Al2CS (R-3m) | PET-OMAD-S (machine-learned potential) | bulk modulus K: 153 GPa